{"formula": "Ni4B3", "sg": "Pnma", "xc": "r2SCAN+DMFT at 600 K with a fixed double counting", "magnetic-ion character at the poorer band edge in DMFT, set to 0 if gapless or if a wide band determines the gap [%]": 0.00}
{"formula": "Ba3Mn2IrO9", "sg": "R-3m", "xc": "r2SCAN+U", "elastic shear modulus [GPa]": 57, "Young's modulus of elasticity [GPa]": 145}
{"formula": "cubic Ge6Pt6RhY4", "sg": "Im-3m", "xc": "r2SCAN meta-GGA", "elastic shear modulus [GPa]": 64, "Young's modulus of elasticity [GPa]": 168}
{"formula": "orthorhombic BiO6V3", "sg": "P2_12_12_1", "xc": "r2SCAN+U+rVV10", "atomic volume [Å³/atom]": 11}
{"formula": "monoclinic Ga3InS6", "sg": "Pc", "xc": "r2SCAN+rVV10", "atomic volume [Å³/atom]": 22}
{"formula": "monoclinic InN3W", "sg": "C2/c", "xc": "r2SCAN meta-GGA", "formation energy [eV/atom]": -0.2}
{"formula": "tetragonal Be3P2", "sg": "P4_2/nmc", "xc": "diffusion Monte Carlo on cohesion (with LDA's fixed nodes, against r2SCAN)", "change in cohesive energy on going from DFT to diffusion QMC [eV/atom]": -0.30}
{"formula": "hexagonal Al2HfSe5", "sg": "P6_3mc", "xc": "r2SCAN+rVV10", "calculated density [g cm⁻³]": 5.47, "E_hull (compound itself excluded from the hull) [meV atom⁻¹]": 17, "cohesive energy [eV/atom]": 4.65}
{"formula": "rhombohedral CdGa2Te4", "sg": "R-3m", "xc": "optB86b-vdW", "theoretical E_gap [eV]": 0.0}
{"formula": "monoclinic GaGe4NbRb12S18", "sg": "Cm", "xc": "r2SCAN+rVV10", "elastic shear modulus [GPa]": 8, "Young's modulus of elasticity [GPa]": 21}
{"formula": "orthorhombic AlMnPa", "sg": "Imma", "xc": "r2SCAN meta-GGA", "formation energy [eV/atom]": -0.2}
{"formula": "tetragonal Ca4NO4Sc", "sg": "I4/mmm", "xc": "r2SCANh", "theoretical E_gap [eV]": 2.0}